DFT results

Formula & Symmetry & Method & Result \\
\hline
monoclinic C₄H₁₀Bi & P2₁/c & r2SCAN+rVV10 & number of 2p electrons per carbon atom in filled states 3.4; C 2p-band center vs. VBM (occupied states) -5.06 eV; number of 6s electrons per bismuth atom in filled states 1.8; Bi 6s-band center vs. VBM (occupied states) -9.45 eV; number of 6p electrons per bismuth atom in filled states 2.8; Bi 6p-band center vs. VBM (occupied states) -1.49 eV \\
trigonal Y₃SbAs₂ & P-3m1 & r2SCAN+rVV10 & shortest Y–As bond length 2.91 Å; shortest Y–Sb bond length 3.06 Å \\